DFT results

## CsCl-type PdAl, at 5 GPa
PBEsol results
volume: 13.9 Å³/atom